Calculated properties

Crystal, Case, Method, Remark, Result
oxygen interstitial (O_i) in the vicinity of the SiO2–4H-SiC(11-20) interface, "interface 1, 0.8 Å into a-SiO2, charge +1: bonded to 2 Si, charge -2: bonded to 2 Si, EF at VBM of 4H-SiC, against gas-phase O2 molecules", r²SCAN, one site in one model; its rebonding leaves an atom further out short of a bond; the defect moves or rebonds away from this site; its depth differs with its charge; not checked against measurements, "ΔEf, charge state -1 0.52 eV"
an O vacancy near the interface of HfO2 on GaN(0001), "3.5 Å into the amorphous HfO2 from interface 2, the N face, (000-1), of GaN against HfO2, at a site bonded to 4 Hf, Fermi level at the VBM of GaN, against O2 molecules", r²SCAN, one site in one model; includes a wider rearrangement of the stack; a nearby site is lower; a lower state of another sort isn't counted; not converged with the cell's size; a lower structure may be missing; not checked against measurements, "ΔEf, charge state +2 -0.21 eV"
interstitial F in amorphous In-Ga-Zn oxide (In:Ga:Zn = 1:3:2), "at a site where it rests at charge -1 as a fluoride ion, with F bonded to Ga at 1.97 Å, Ga at 2.20 Å, Fermi level at the conduction band minimum, against ½F2", HSE06 (relaxed in HSE06), a learned potential made the glass; not checked against measurements; one site in one model, ΔEf (charge -1) -3.19 eV
Hf(cyclo[C(CH2)CHCHCHCH])(CH3O)(MeCp)(CH3) adsorbed on Hf/N-terminated HfN(100), -, optB88-vdW//rev-vdW-DF2, "the same calculation in rev-vdW-DF2 missed its lab check; an adsorbate's ring lies on the surface, and has nearly left its metal", formation energy w.r.t. Hf(s) + CH4(g) + H2O(g) + H2(g) 7.68 eV
Al(CH3)2 adsorbed on the mixed aluminum/scandium-terminated (111) face of Al3Sc already covered with 8.6 chlorine atoms per square nanometer, surface cell area 1.16 nm², r²SCAN+rVV10//rev-vdW-DF2, "the same calculation in rev-vdW-DF2 missed its lab check on clean surfaces; the layer rearranges into a higher form than its reference, and a lower one may exist", formation energy w.r.t. Al(s) + CH4(g) + H2(g) 0.60 eV
interstitial chlorine near the interface between amorphous HfO2 and the underlying amorphous In3GaZn2O8, "0.3 Å into the amorphous In3GaZn2O8 from interface 2, bonded to 1 O + 1 Zn at charge +1, bonded to 2 Hf + 1 Zn at charge -1, Fermi level at the VBM of amorphous In3GaZn2O8, against Cl2 molecules", r²SCAN, one site in one model; includes a wider rearrangement of the stack; the defect moves or rebonds away from this site; not converged with the cell's size; not checked against measurements, "ΔEf, charge state -1 2.56 eV"
"H_i near the SiO2/Si0.5Ge0.5(001) interface, Si0.5Ge0.5 coherently strained to Si", "5.4 Å into the amorphous SiO2 from interface 1, bonded to 1 O at charge +1, bonded to 1 Si at charge -1, Fermi level at the VBM of Si0.5Ge0.5, against H2 molecules", r²SCAN, one site in one model; its depth differs with its charge; not checked against measurements, "ΔEf, charge state +1 1.62 eV; ΔEf, charge state -1 1.90 eV"
interstitial oxygen near the interface between amorphous La2O3 and the underlying amorphous SiO2, "3.3 Å from interface 1 inside amorphous La2O3, coordinated by 3 La + 1 O in the 0 charge state and by 4 La in the -2 state, Fermi level at the a-La2O3 valence-band maximum, isolated O2 molecule as reference", HSE06, one site in one model; the defect moves or rebonds away from this site; not converged with the cell's size; not checked against measurements, "ΔEf, charge state -2 3.12 eV"